ZrRuSi in Cc, neutral Si vacancy (next to 6 Ru and 3 Zr), 36-atom cell | rMS-RPBEl (remark: doubtful: the average over energy may be far from the value at the Fermi level itself, and can even change the other way) | density of states within about 0.4 eV of the Fermi level: 0.415 states/eV per atom
MgIrP in P31m, neutral P vacancy (next to 6 Ir and 3 Mg), 27-atom cell | DFT-LDA | density of states within about 0.4 eV of the Fermi level: 0.266 states/eV per atom
kappa-Co3AlC in #221, Si_{Al} defect, 25% Si-doped | optB86b-vdW | density of states within about 0.4 eV of the Fermi level: 0.715 states/eV per atom
CaNi2Ga in #194 | HSE | density of states within about 0.4 eV of the Fermi level: 0.421 states/eV per atom
MgPt2Ga in P63/mmc, neutral Mg vacancy, 32-atom cell | GGA-PBEsol | density of states within about 0.4 eV of the Fermi level: 0.413 states/eV per atom
KTi2F7 in #65, neutral V_{F} defect (site 1 of 3), 30-atom host supercell | r²SCAN | density of states within about 0.4 eV of the Fermi level: 0.189 states/eV per atom | spin polarisation near the Fermi level: 99.70 % | net spin moment of the cell: 7 μB | largest spin moment on one atom: 0.982 μB
CrAl3 in I4/mmm | GGA-PBEsol | density of states within about 0.4 eV of the Fermi level: 0.470 states/eV per atom | largest spin moment on one atom: 1.789 μB
Y8Te in P-62m, Bi substituting for Y (12-fold site), 1 in 24 | GGA-PBEsol | density of states within about 0.4 eV of the Fermi level: 1.201 states/eV per atom
Nb3Ir in Pm-3n | TPSS | density of states within about 0.4 eV of the Fermi level: 0.775 states/eV per atom
MnGa4 in #166, Ti_{Ga} defect, substituted fraction x = 1/24 | r²SCAN | density of states within about 0.4 eV of the Fermi level: 0.299 states/eV per atom | spin polarisation near the Fermi level: 5.54 % | net spin moment of the cell: 1.911 μB | largest spin moment on one atom: 2.097 μB
MgTiFe4 in F-43m, Nb substituting for Ti, 1 in 4 | r2SCAN+rVV10 (remark: doubtful) | density of states within about 0.4 eV of the Fermi level: 0.760 states/eV per atom | spin polarisation near the Fermi level: -38.17 % | net spin moment of the cell: 28.56 μB | largest spin moment on one atom: 2.420 μB
La2Ti13Se12 in #1, middle pair | GGA-PBEsol | density of states within about 0.4 eV of the Fermi level: 0.767 states/eV per atom | interaction energy of the pair (negative for attraction): -1.357 eV
TiWB2 in #38 | MS-B86bl | density of states within about 0.4 eV of the Fermi level: 0.215 states/eV per atom
SrCo3B2 in #191, neutral V_{Sr} defect, 36-atom host supercell | HSE | density of states within about 0.4 eV of the Fermi level: 0.187 states/eV per atom
CeNiAs in #187, Al_{As} defect, substituted fraction x = 1/8 | HSE | density of states within about 0.4 eV of the Fermi level: 0.292 states/eV per atom | spin polarisation near the Fermi level: 20.47 % | net spin moment of the cell: 9.107 μB | largest spin moment on one atom: 1.011 μB
Mo9NiSi6 in #5, neutral V_{Mo} defect (15-fold site), 32-atom host supercell | HSE | density of states within about 0.4 eV of the Fermi level: 0.447 states/eV per atom
Ba3FeN3 in P63/m, S substituting for N, 1 in 12 | SCAN+rVV10 | density of states within about 0.4 eV of the Fermi level: 0.245 states/eV per atom | spin polarisation near the Fermi level: 5.47 % | net spin moment of the cell: 0.891 μB | largest spin moment on one atom: 2.459 μB
ScZr2Al in P4/mmm, Hf substituting for Zr, 12.5% Hf | r2SCAN+SOC | density of states within about 0.4 eV of the Fermi level: 0.951 states/eV per atom
LaCr6S8 in #148, Se_{S} defect (3-fold site), substituted fraction x = 1/16 | r²SCAN | density of states within about 0.4 eV of the Fermi level: 0.407 states/eV per atom
Hf2ZrTaS8 in P2/m, Bi substituting for Hf (site 1 of 2), 1 in 4 | OFR2 | density of states within about 0.4 eV of the Fermi level: 0.342 states/eV per atom
Mg3Ru2Ga3 in #189, Co_{Ru} defect, substituted fraction x = 1/6 | r2SCAN+rVV10 | density of states within about 0.4 eV of the Fermi level: 0.475 states/eV per atom
CsCl-type OsSi, neutral V_{Os} defect, 32-atom host supercell | DFT-LDA | density of states within about 0.4 eV of the Fermi level: 0.267 states/eV per atom
D022 VAl3, Sc_{V} defect, substituted fraction x = 1/9 | HISS | density of states within about 0.4 eV of the Fermi level: 0.189 states/eV per atom
ScRh6Ga5 in #12, neutral V_{Rh} defect (next to 6 Ga, 6 Rh and 2 Sc), 36-atom host supercell | r²SCAN | density of states within about 0.4 eV of the Fermi level: 0.309 states/eV per atom